Calculated properties

Calculations on As substituting for Ge in A15 V3Ge (Pm-3n) (25% As) with r2SCAN meta-GGA (remark: doubtful) yield a density of states within about 0.4 eV of the Fermi energy of 0.932 states/eV per atom.
Calculations on a neutral tungsten antisite on the niobium site (W_Nb) in NbWS₂Se₂ (#187) (24-atom supercell) with DFT (PBE) (remark: doubtful) yield a density of states within about 0.4 eV of the Fermi energy of 0.319 states/eV per atom.
With DFT-LDA, we obtain for Cl substituting for Se (next to 3 W) in WTaSe2Te2 (P3m1) (1 in 8) a density of states within about 0.4 eV of the Fermi energy of 0.493 states/eV per atom.
With MS2, we obtain for an arsenic-on-selenium substitution (As_Se) (next to 3 Ti) in TiPtSe₄ (#164) (6.25% As substitution) a density of states within about 0.4 eV of the Fermi energy of 0.218 states/eV per atom.
Calculations on an arsenic-on-tellurium substitution (As_Te) in TiMoS₂Te₂ (#187) (1/8 substitution) with PBE+D3(BJ) yield a density of states within about 0.4 eV of the Fermi energy of 0.643 states/eV per atom, a spin polarization P close to the Fermi level of 9.74 %, a net spin magnetic moment per cell of 0.866 Bohr magnetons and a highest spin magnetic moment among all atomic sites of 0.181 Bohr magnetons.
Calculations on NbMoS₄ (#187) (+3% biaxial strain in the (0001) plane) with SCAN yield a density of states within about 0.4 eV of the Fermi energy of 0.364 states/eV per atom.
With WC, we obtain for TiCo₃N (#221) a density of states within about 0.4 eV of the Fermi energy of 1.026 states/eV per atom, a spin polarization P close to the Fermi level of -14.21 % and a highest spin magnetic moment among all atomic sites of 0.829 Bohr magnetons.
With r2SCAN meta-GGA, we obtain for HfNbCrN3 (P3m1) a density of states within about 0.4 eV of the Fermi energy of 0.197 states/eV per atom.
Calculations on Ni3O4 (Fd-3m) with DFT (PBEsol) yield a density of states within about 0.4 eV of the Fermi energy of 0.683 states/eV per atom.
With DFT (PBEsol), we obtain for a neutral nitrogen self-interstitial (Nᵢ) in HfZr₃CN₃ (#160) (32-atom supercell) a density of states within about 0.4 eV of the Fermi energy of 0.264 states/eV per atom.
With PW91, we obtain for Li₃Ag₃Sn₂ (#47) a density of states within about 0.4 eV of the Fermi energy of 0.319 states/eV per atom.
With DFT (PBE), we obtain for Si substituting for C (site 1 of 2) in HfMoC (P31m) (1 in 9) a density of states within about 0.4 eV of the Fermi energy of 0.579 states/eV per atom.
With DFT-LDA, we obtain for ZrTiSi2 (P21/m) (under +1% of biaxial strain in the (100) plane (on the ordered crystal's own axes)) a density of states within about 0.4 eV of the Fermi energy of 0.400 states/eV per atom.
With rVV10, we obtain for SnCuO₂ (#99) (remark: doubtful) a density of states within about 0.4 eV of the Fermi energy of 0.383 states/eV per atom.
With SCAN, we obtain for a neutral Te vacancy (next to 2 Bi) in BiSb3Te6 (Cm) (30-atom cell) (remark: doubtful: the average over energy may be far from the value at the Fermi level itself, and can even change the other way) a density of states within about 0.4 eV of the Fermi energy of 0.165 states/eV per atom.
Calculations on Mo₂CuNiAl₈ (#123) with DFT-LDA yield a density of states within about 0.4 eV of the Fermi energy of 0.190 states/eV per atom.
Calculations on Ir₂PtPd₂Ni₃Si₄ (#6) with r2SCAN meta-GGA yield a density of states within about 0.4 eV of the Fermi energy of 0.324 states/eV per atom.
Calculations on Nb6AlSiC4 (P-6m2) with DFT (PBEsol) yield a density of states within about 0.4 eV of the Fermi energy of 0.371 states/eV per atom.
Calculations on a neutral molybdenum monovacancy (V_Mo) in Ti₂Mo₂CN (#119) (30-atom supercell) with DFT (PBE) yield a density of states within about 0.4 eV of the Fermi energy of 0.649 states/eV per atom.
With GFN1-xTB (tight binding), we obtain for a neutral W vacancy (site 2 of 2) in NbW3Se8 (P-6m2) (36-atom cell) a density of states within about 0.4 eV of the Fermi energy of 0.569 states/eV per atom.
Calculations on TaW₃Si₈ (#69) with r2SCAN meta-GGA yield a density of states within about 0.4 eV of the Fermi energy of 0.215 states/eV per atom.
With r2SCAN+rVV10, we obtain for PtPd2NiSi4 (Pm) a density of states within about 0.4 eV of the Fermi energy of 0.249 states/eV per atom.
With DFT (PBEsol), we obtain for TiVCN (#123) a density of states within about 0.4 eV of the Fermi energy of 0.502 states/eV per atom.
Calculations on hcp gold with r2SCAN meta-GGA (remark: doubtful) yield a density of states within about 0.4 eV of the Fermi energy of 0.256 states/eV per atom.
With DFT (PBEsol), we obtain for CoNiCu₂ (#99) (-3.6% biaxial strain in the (001) plane) a density of states within about 0.4 eV of the Fermi energy of 0.794 states/eV per atom, a spin polarization P close to the Fermi level of -47.03 % and a highest spin magnetic moment among all atomic sites of 1.508 Bohr magnetons.
With r2SCAN+D3(BJ)-ATM, we obtain for an indium-on-palladium substitution (In_Pd) in SrPd₂As₂ (#123) (25% In substitution) a density of states within about 0.4 eV of the Fermi energy of 0.331 states/eV per atom.
With r2SCAN meta-GGA, we obtain for a palladium-on-cobalt substitution (Pd_Co) in C15 TiCo₂ (1/16 substitution) a density of states within about 0.4 eV of the Fermi energy of 1.327 states/eV per atom.
With DFT-LDA, we obtain for C15 ZrMn2 (Fd-3m) a density of states within about 0.4 eV of the Fermi energy of 1.190 states/eV per atom, a spin polarization P close to the Fermi level of 29.37 % and a highest spin magnetic moment among all atomic sites of 0.904 Bohr magnetons.
Calculations on a neutral tin monovacancy (V_Sn) (next to 1 Ge and 3 Sn) in ordered Sn₀.₂₅Ge₀.₇₅ (#156) (36-atom supercell) with revTPSS yield a density of states within about 0.4 eV of the Fermi energy of 0.213 states/eV per atom.
Calculations on a bismuth-on-lead substitution (Bi_Pb) in Ag₅Pb₂O₆ (#162) (1/4 substitution) with DFT (PBE) yield a density of states within about 0.4 eV of the Fermi energy of 0.079 states/eV per atom.
With DFT (PBEsol), we obtain for copper (#225) a density of states within about 0.4 eV of the Fermi energy of 0.317 states/eV per atom, a G_VRH of 59.00 GPa, a Hill-averaged Young's modulus of 158.2 GPa, a C11 of 205.3 GPa, a C12 of 144.8 GPa and a C44 of 92.13 GPa. When it is measured, the shear modulus is 47 GPa (298 K), the Young's modulus is 129.8 GPa (isotropic), the C11 is 166.1 GPa (fcc, single crystal, 298 K, adiabatic), the C12 is 121.4 GPa (cubic, single crystal, 298 K) and the C44 is 75.4 GPa (single crystal, 298 K, adiabatic).
With DFT-LDA, we obtain for neutral interstitial hydrogen (Hᵢ) in MnFe₃ (#123) (32-atom simulation cell, +1% equibiaxial strain parallel to (001)) (remark: doubtful) a density of states within about 0.4 eV of the Fermi energy of 1.508 states/eV per atom.